Computed values

| Crystal | Symmetry | Functional | Lowest optical phonon frequency at Γ (imaginary shown as negative) [cm⁻¹] |
|---|---|---|---|
| CdZn2O3 | Imm2 | PET-MAD-S 1.6 (machine-learned potential) | 79.63 |